{"formula": "tetragonal Si₃Sn", "sg": "I4/mmm", "xc": "r2SCAN meta-GGA", "ρλ perpendicular to the c-axis [10⁻¹⁶ Ω m²]": 3.987, "ρλ figure of merit for c-axis transport [10⁻¹⁶ Ω m²]": 5.130}
{"formula": "KYRuH6", "sg": "F-43m", "xc": "r2SCAN meta-GGA", "lattice parameter a [angstrom]": 7.285, "mass density [g cm⁻³]": 4.039, "mean nearest-neighbour distance [angstrom]": 1.902}
{"formula": "tetragonal Hf₂CrRh", "sg": "P4/mmm", "xc": "GGA-PBEsol", "longitudinal acoustic velocity (polycrystalline average) [km/s]": 4.549, "transverse sound velocity vt of the polycrystalline aggregate [km/s]": 2.355, "Debye temperature from elastic constants [K]": 309.3}
{"formula": "orthorhombic SrMgZn₂F₈", "sg": "Cmmm", "xc": "r2SCAN meta-GGA", "remark": "without LO-TO splitting", "maximum zone-center phonon frequency (no LO-TO splitting) [1/cm]": 511}